Computed values

formula, system, functional, remark, distance of closest approach at 1000 eV [angstrom], distance of closest approach at 3000 eV [angstrom]
an isolated pair of neutral Ar and Au atoms, "lowest electronic state found, head-on collision, by centre-of-mass energy", scalar-relativistic LDA, not checked against measurements, 0.618, 0.4347